Simulation summary

Compound	Space group	System	Theory	Density of electronic states g(E) within roughly 0.2 eV on either side of the Fermi level [states/eV per atom]	Degree of spin polarisation around E_F [%]	Largest on-site spin moment [μ_B]	Strain energy per atom [meV atom⁻¹]	Mean biaxial stress (tension positive) [GPa]
Co2IrNi3Ga2	P-4m2	-0.75% biaxial strain in the (001) plane	PBEsol	0.795	-39.32	1.435	0.796	-1.715